First-principles data

crystal	symmetry	system	theory	result
cubic Sr3LaP3 (210) surface	P213, cubic	terminated by SrLa over P	r²SCAN+rVV10	position of filled surface states above the valence band edge 0.17 eV; E_CBM − ESS (lowest unoccupied surface state) 0.77 eV; direction-averaged surface stress (tensile positive) -0.2 N/m
hexagonal BaGeSi3O9 (11-20) surface	P-6c2, hexagonal	terminated by a half layer of Si2O6 over Si	DFT (r2SCAN)	position of filled surface states above the valence band edge 1.81 eV; E_CBM − ESS (lowest unoccupied surface state) 1.38 eV; direction-averaged surface stress (tensile positive) 0.4 N/m
sellaite (magnesium fluoride)	-	(100)-oriented surface, terminated by F over Mg	DFT (r2SCAN)	position of filled surface states above the valence band edge 0.47 eV; direction-averaged surface stress (tensile positive) 0.7 N/m
pyrite-type ruthenium disulfide (100) surface	-	terminated by S over Ru	DFT (r2SCAN)	position of filled surface states above the valence band edge 0.24 eV; direction-averaged surface stress (tensile positive) 0.3 N/m